Calculated properties

At the HSE06-D3(BJ)//r²SCAN+rVV10 with a CCSD(T) cluster correction level, the etch step (*Si)2SiI2 + I(g) → (*Si)SiI3 + *Si• (I• breaking the Si-Si back bond; once the site has reacted with 1 HI) on (111) surface of silicon with one H atop every top-layer Si atom (1.15 nm² surface cell) (remark: not checked against measurements; the path was followed in a higher electronic state; without the halogen atom's spin-orbit coupling) shows a reaction energy referenced to the separated reactants of -0.23 eV.
At the optB88-vdW//rev-vdW-DF2 level, CF3C(O)CCOH* → CF3C(O)CCO* + H* on Rh(100) (remark: the same calculation in rev-vdW-DF2 missed its lab check) shows an ETS − EIS, with the adsorbed reactant as initial state of 1.25 eV and an ETS − E(gas-phase reactant) of -3.17 eV.
At the r²SCAN level, K on the Al site in titanium trialuminide (I4/mmm, No. 139) (lowest-energy inequivalent site) (remark: not checked against measurements) shows a solution energy of K relative to bulk K and bulk Al of 4.97 eV.
According to LAK on r²SCAN geometries, an O atom (bonded to 4 Zn; 2.66 Å from the defect) at interstitial H (charge +1; as a hydroxyl; nearest metals Ga at 2.5 Å, Zn at 2.6 Å, Zn at 2.7 Å, Ga at 2.8 Å and Zn at 3.0 Å) in amorphous Ga-Zn-O with Ga:Zn = 1:2 (remark: such values missed their lab check; a learned potential made the glass; includes a lasting rearrangement of the glass) has a ¹⁷O quadrupole coupling constant (C_Q) of -1.81 MHz.
According to r²SCAN+rVV10, Y,H-codoped polar orthorhombic ZrO2 (Pca2₁) with Y on 6.25% of cation sites and H on 3.12% of anion sites (at zero stress, single quasirandom Zr30Y2O62H2 supercell without domain walls, tensor axes: 1 long axis, 3 along P (P = 0 in fluorite)) (remark: not checked against measurements) has an elastic stiffness constant C44 of 84 GPa, an elastic stiffness constant C55 of 83 GPa and an elastic stiffness constant C66 of 117 GPa.
According to PBEsol on r²SCAN geometries, vacancy-assisted Ge migration in divanadium nitride (P-31m, No. 162) (V-site substitutional–vacancy pair, vacancy also on the V site) (remark: the same calculation in r2SCAN missed its lab check) has an Ea for diffusion at constant cv of 2.37 eV.
According to r²SCAN, Ge at the Rh(111)/TiN(111) coincidence interface with Ti-terminated TiN (on the most loosely packed Rh site, 1.00 nm²/solute, 16:13 matched surface cells, rotated 13.9°, TiN strained by -0.4%/-0.4%) (remark: not checked against measurements; an idealized interface, with no sites tried inside the TiN) has an E_seg relative to a substitutional site in bulk Rh (negative if bound) of 0.34 eV.
At the HSE06-D3(BJ)//r²SCAN+rVV10 with a CCSD(T) cluster correction level, the reaction O-SiH(NMe2)2* + H2O → O-Si(NMe2)2(OH)* + H2 (co-reactant's ligand exchange; following O-H* + SiH(NMe2)3 → O-SiH(NMe2)2* + HNMe2; the grafted Si is bonded to one O of the surface) on α-cristobalite SiO2(101) with 4.9 single silanols per nm² (1.63 nm² cell) (remark: not checked against measurements) shows a ΔE_ads of the pre-reaction complex (negative when bound) of -0.68 eV, a reaction energy from separated reactants to separated products of -1.04 eV and a reaction energy ΔE from non-interacting reactants to adsorbed products, desorption not included of -0.64 eV.